DFT results

When a (100) slab of Al2 As3 Ga1 (about 10 Å thick ({110} on the underlying cubic axes), with Sb for the outermost As) is calculated with DFT (PBE), the mean nearest-neighbor separation is 2.491 angstrom, the vertical distance between the top and bottom atoms is 9.138 angstrom and the minimum distance d_min from a substitution site to any atom in the rest of the slab is 2.599 angstrom.

When the (11-20) facet of trigonal Al1 In1 N1 Sb1 [P3m1, no. 156] (3.9 Å film) is calculated with DFT (PBE), the mean nearest-neighbor separation is 2.080 angstrom, the film thickness t from the outermost nuclear positions is 3.295 angstrom and the min. internuclear distance is 1.792 angstrom.

We ran PBE+D3(BJ) on a freestanding sheet of orthorhombic Sb2 Se3 [Pnma, no. 62] (1 layer) and found that its mean nearest-neighbor separation is 2.710 angstrom, its vertical distance between the top and bottom atoms is 6.187 angstrom, its lattice parameter a is 3.991 angstrom and its unit-cell parameter b is 9.811 angstrom.

When the (010) surface of Ge5STe4 [Cm] (6.1 Å film) is calculated with DFT (PBEsol), the mean nearest-neighbor separation is 2.595 angstrom, the film thickness t from the outermost nuclear positions is 4.129 angstrom and the min. internuclear distance is 2.230 angstrom.

When the (11-20) surface of PbSnSSe [R3m] (6.3 Å film) is calculated with DFT (PBEsol), the mean nearest-neighbor separation is 2.638 angstrom, the film thickness t from the outermost nuclear positions is 4.113 angstrom and the min. internuclear distance is 2.422 angstrom.

We ran DFT (PBE) on the (110) facet of cubic Si1 Ti1 [Fm-3m, no. 225] (3.6 Å film) and found that its mean nearest-neighbor separation is 2.463 angstrom, its film thickness t from the outermost nuclear positions is 2.292 angstrom and its min. internuclear distance is 2.463 angstrom.

We ran r2SCAN+D3(BJ) on a freestanding sheet of monoclinic S1 Sb6 Se4 Te4 [Cm, no. 8] (1 layer) and found that its mean nearest-neighbor separation is 2.891 angstrom, its vertical distance between the top and bottom atoms is 7.091 angstrom, its lattice parameter a is 7.128 angstrom and its unit-cell parameter b is 12.34 angstrom.

When the (10-10) facet of Ga1 N1 (5.6 Å film) is calculated with DFT (PBE), the mean nearest-neighbor separation is 1.859 angstrom, the film thickness t from the outermost nuclear positions is 3.681 angstrom and the min. internuclear distance is 1.834 angstrom.

When the (10-10) facet of hexagonal Ge1 Ni2 [P63/mmc, no. 194] (14.0 Å film) is calculated with DFT (PBE), the mean nearest-neighbor separation is 2.384 angstrom, the film thickness t from the outermost nuclear positions is 12.84 angstrom and the min. internuclear distance is 2.257 angstrom.

We ran r2SCAN+D3(BJ) on a freestanding sheet of monoclinic Bi3 S2 Sb1 Se3 Te1 [Cm, no. 8] (2 layers) and found that its mean nearest-neighbor separation is 2.819 angstrom, its vertical distance between the top and bottom atoms is 16.80 angstrom and its mean interlayer distance is 9.790 angstrom.

We ran DFT (PBE) on the (110) facet of rocksalt LiI (4.3 Å film) and found that its mean nearest-neighbor separation is 2.691 angstrom, its film thickness t from the outermost nuclear positions is 2.471 angstrom and its min. internuclear distance is 2.691 angstrom.

We ran rev-vdW-DF2 on a freestanding sheet of alpha-GeSe (3 layers) and found that its mean nearest-neighbor separation is 2.565 angstrom, its vertical distance between the top and bottom atoms is 13.68 angstrom and its mean interlayer distance is 5.542 angstrom.

When the (001) surface of InAs [Pa-3] (11.1 Å film) is calculated with r2SCAN meta-GGA, the mean nearest-neighbor separation is 2.600 angstrom, the film thickness t from the outermost nuclear positions is 9.711 angstrom and the min. internuclear distance is 2.567 angstrom.

We ran DFT-LDA on the (11-20) surface of NiSnSb2 [R3m] (8.3 Å film) and found that its mean nearest-neighbor separation is 2.535 angstrom, its film thickness t from the outermost nuclear positions is 7.749 angstrom and its min. internuclear distance is 2.480 angstrom.

We ran DFT (PBEsol) on the (001) surface of Pd [Fm-3m] (15.5 Å film) and found that its mean nearest-neighbor separation is 2.732 angstrom, its film thickness t from the outermost nuclear positions is 13.52 angstrom and its min. internuclear distance is 2.722 angstrom.

We ran PBE+D3(BJ) on a freestanding sheet of rhombohedral S2 Si1 Ta2 [R-3m, no. 166] (1 layer) and found that its mean nearest-neighbor separation is 2.503 angstrom, its vertical distance between the top and bottom atoms is 5.914 angstrom and its lattice parameter a is 3.502 angstrom.

When the (010) surface of CdHgZnTe3 [Imm2] (6.7 Å film) is calculated with r2SCAN meta-GGA, the mean nearest-neighbor separation is 2.714 angstrom, the film thickness t from the outermost nuclear positions is 4.992 angstrom and the min. internuclear distance is 2.607 angstrom.

When the (001) surface of W3Ge2Si4 [C2/m] (13.7 Å film) is calculated with DFT-LDA, the mean nearest-neighbor separation is 2.548 angstrom, the film thickness t from the outermost nuclear positions is 11.81 angstrom and the min. internuclear distance is 2.473 angstrom.

When the (100) surface of TiGeSi [C2/c] (4.2 Å film) is calculated with DFT (PBEsol), the mean nearest-neighbor separation is 2.461 angstrom, the film thickness t from the outermost nuclear positions is 2.912 angstrom and the min. internuclear distance is 2.449 angstrom.

When the (001) facet of orthorhombic Pt1 Si1 Zr1 [Pnma, no. 62] (15.1 Å film) is calculated with DFT (PBEsol), the mean nearest-neighbor separation is 2.556 angstrom, the film thickness t from the outermost nuclear positions is 13.72 angstrom and the min. internuclear distance is 2.416 angstrom.

When the (100) facet of orthorhombic Cs2 Se3 [Cmc21, no. 36] (16.2 Å film) is calculated with DFT (PBE), the mean nearest-neighbor separation is 2.883 angstrom, the film thickness t from the outermost nuclear positions is 15.66 angstrom and the min. internuclear distance is 2.373 angstrom.

When the (11-20) facet of rhombohedral ordered LiCl0.5I0.5 [R-3m, no. 166] (6.0 Å film) is calculated with DFT (PBE), the mean nearest-neighbor separation is 2.584 angstrom, the film thickness t from the outermost nuclear positions is 4.440 angstrom and the min. internuclear distance is 2.417 angstrom.

When the (100) facet of orthorhombic ordered PtGe0.5Si0.5 [Pmn21, no. 31] (3.7 Å film) is calculated with DFT (PBE), the mean nearest-neighbor separation is 2.455 angstrom, the film thickness t from the outermost nuclear positions is 2.995 angstrom and the min. internuclear distance is 2.415 angstrom.

We ran DFT (PBEsol) on the (11-20) facet of wurtzite GaP [P63mc, no. 186] (5.7 Å film) and found that its mean nearest-neighbor separation is 2.326 angstrom, its film thickness t from the outermost nuclear positions is 4.212 angstrom and its min. internuclear distance is 2.299 angstrom.